Calculated properties

Ba1 Mn2 O6 Sr1 (space group P31m, #157) | DFT-r2SCAN | calculated electronic band gap 2.8 eV
Be4 N4 Zr1 (space group P2/c, #13) | a search for surface states (r²SCAN) (remark: may differ on a face or cut of like energy) | calculated energy range of the band gap covered by surface states 0.00 eV | calculated intrusion of filled surface bands into the bulk gap 0.00 eV | calculated energy depth to which empty surface states extend into the bandgap 0.00 eV